First-principles data

## gas-phase dissociation Si(NMe2)2(OH)⁻ → Si(NMe2)2 + OH⁻
ωB97M-V//ωB97X-D3(BJ) results
remark: not checked against measurements
dissociation energy at 0 K: 2.82 eV